Calculated properties

formula	case	method	remark	non-dissociative adsorption energy (negative if bound) [eV]
hydroxylated wurtzite ZnO(0001), with 5.6 bridging OH per nm²	MoCl5 adsorbed on a full inhibitor layer of aniline (bound by aniline + OH* → C6H6N* + H2O; 4.9 per nm²), 1.44 nm² cell	r²SCAN+rVV10	not checked against measurements; the adsorbed precursor is ionized, so this holds only at about one per cell; the polar slab has an unscreened field	-0.99
clean Ru(0001)	dicobalt hexacarbonyl tert-butylacetylene adsorbed on a full inhibitor layer of butanethiol (bound by BuSH → C4H9S* + ½ H2; 5.7 per nm²), less one molecule per cell,, slab cell with a surface area of 1.57 nm²	r²SCAN+rVV10	not checked against measurements	-0.78
aminated m-HfO2(001) with 3.8 bridging NH2/nm² and 3.8 bridging OH/nm²	MoO2Cl2 adsorbed on a full inhibitor layer of aniline (bound by aniline + NH2* → C6H6N* + NH3; 3.8 per nm²), slab cell with a surface area of 1.06 nm²	r²SCAN+rVV10	not checked against measurements; the slab has a lower form	-0.61
amorphous SiO2 surface with an OH density of 4.1 nm⁻²	tricarbonyl(trimethylenemethane)ruthenium adsorbed on a full inhibitor layer of (dimethylamino)dimethyl(octyl)silane (bound by SiMe2(nOct)(NMe2) + H* → SiC10H23* + C2H7N; 2.8 per nm²), slab cell with a surface area of 1.45 nm²	rev-vdW-DF2//r²SCAN+rVV10	not checked against measurements; one patch of a glass that a learned potential made; the slab has a lower form	-0.69
clean Pt(111)	tetrakis(dimethylamido)hafnium adsorbed on a full inhibitor layer of acetic acid (bound by AcOH → C2H3O2* + ½ H2; 7.2 per nm²), less one molecule per cell,, slab cell with a surface area of 1.67 nm²	r²SCAN+rVV10	not checked against measurements; the inhibitors move aside, over an unknown barrier	-1.23
TiN (100), bare	dicobalt hexacarbonyl tert-butylacetylene adsorbed on a full inhibitor layer of butanethiol (bound by BuSH → C4H9S* + ½ H2; 5.6 per nm²), less one molecule per cell,, slab cell with a surface area of 1.78 nm²	optB88-vdW//r²SCAN+rVV10	not checked against measurements; its electronic state is in doubt; the reference layer relaxed to a lower form	-0.80
clean Co(0001)	MoO2Cl2 adsorbed on a full inhibitor layer of trimethoxy(propyl)silane (bound by Si(nPr)(OMe)3 → SiC6H15O3* + ½ H2; 1.4 per nm²), less one molecule per cell,, slab cell with a surface area of 1.47 nm²	optB88-vdW//r²SCAN+rVV10	not checked against measurements	-2.40
disordered RuO2 layer on Ru(0001), with 3.8 OH per nm² (a model of ruthenium's native oxide)	H2O adsorbed on a full inhibitor layer of acetylacetone (enol) (bound by Hacac + OH* → C5H7O2* + H2O; 2.5 per nm²), 1.57 nm² cell	RPBE//r²SCAN+rVV10	r2SCAN+rVV10 missed its lab check on layers' densities and losses; its electronic state is in doubt; one patch of a glass that a learned potential made	-0.20
distorted cubic TaN(100), bare	HfCl4 adsorbed on a full inhibitor layer of aniline (bound by aniline → C6H6N* + ½ H2; 3.9 per nm²), slab cell with a surface area of 1.54 nm²	r²SCAN+rVV10	not checked against measurements; its electronic state is in doubt; the ideal slab's distortion is peculiar to this cell	-0.57
4H-SiC(0001) slab with every top-layer silicon atom terminated by one hydrogen atom	tetrakis(tert-butoxo)hafnium adsorbed, slab cell with a surface area of 1.56 nm²	r²SCAN+rVV10	not checked against measurements; on the hexagonally stacked one of this polytype's two terraces	-0.68
(110)-oriented Mo with a (2×1) superstructure of O in threefold hollows (one O per two surface Mo atoms)	MoO2Cl2 adsorbed on a full inhibitor layer of aniline (bound by aniline → C6H6N* + ½ H2; 3.9 per nm²), less one molecule per cell,, slab cell with a surface area of 1.82 nm²	r²SCAN+rVV10	not checked against measurements	-2.12
amorphous Al2O3 with a surface F density of 7.2 nm⁻²	tricarbonyl(trimethylenemethane)ruthenium adsorbed on a full inhibitor layer of aniline (bound by aniline → aniline*; 0.9 per nm²), slab cell with a surface area of 1.11 nm²	optB88-vdW//r²SCAN+rVV10	not checked against measurements; one patch of a glass that a learned potential made; the slab has a lower form	-0.87
clean Cu(111)	(cyclopentadienyl)trimethoxohafnium adsorbed on a full inhibitor layer of butanethiol (bound by BuSH → C4H9S* + ½ H2; 6.1 per nm²), less one molecule per cell,, slab cell with a surface area of 1.48 nm²	rev-vdW-DF2//r²SCAN+rVV10	not checked against measurements	-0.67
w-CoO(0001) with a bridging OH density of 5.7 × 10¹⁴ cm⁻² (Co native oxide model)	tetrakis(dimethylamido)hafnium adsorbed on a full inhibitor layer of acetylacetone (enol) (bound by Hacac + OH* → C5H7O2* + H2O; 2.8 per nm²), less one molecule per cell,, slab cell with a surface area of 1.40 nm²	HSE06-D3(BJ)//r²SCAN+rVV10	not checked against measurements; it binds more strongly between the inhibitors	-0.82
Si0.5Ge0.5(100) with Si–Ge dimers each carrying OH on the Si and H on the Ge, the OH alternating sides along the row	MoCl5 adsorbed on a full inhibitor layer of (dimethylamino)trimethylsilane (bound by SiMe3(NMe2) + H* → SiC3H9* + C2H7N; 3.3 per nm²), less one molecule per cell,, slab cell with a surface area of 1.22 nm²	rev-vdW-DF2//r²SCAN+rVV10	not checked against measurements; an electron may have moved between the precursor and the surface; one random arrangement of the alloy	-1.00
bare W(110)	MoCl5 adsorbed on a full inhibitor layer of phenol (bound by phenol → C6H5O* + ½ H2; 2.7 per nm²), less one molecule per cell,, 1.48 nm² cell	r²SCAN+rVV10	not checked against measurements	-4.59